Calculated properties

Crystal & Symmetry & Theory & Position of the reflectivity dip [nm] & Reflectance at the local minimum of the reflection spectrum [%] \\
\hline
La3MgN3 & P4/mmm & r2SCAN & 450 & 20 \\
Zr$_8$Sn$_4$CN$_3$ & P-3m1, No. 164 & r2SCAN & 630 & 49 \\